PbCa5Br12 (C2/m) was studied in hybrid DFT (HSE06), where its calculated electronic band gap equals 4.75 eV.